Calculated properties

- amorphous SiO₂ surface bearing 4.1 OH groups per nm², reaction [C5H7O2]* + MoF6 → F* + [C5H7O2]MoF5* at a full inhibitor layer of acetylacetone (enol) (bound by Hacac → C5H7O2* + H*; 0.7 per nm²), 1.45 nm² surface unit cell, gas-phase pressure of 10 Pa: transition-state theory on rev-vdW-DF2//r2SCAN+rVV10 (remark: not checked against measurements; an unconfirmed saddle; one patch of a glass that a learned potential made; the slab has a lower form; with estimated vibrations) common logarithm of the forward reaction rate coefficient (per second, from the adsorbed state) at 400 °C 4.5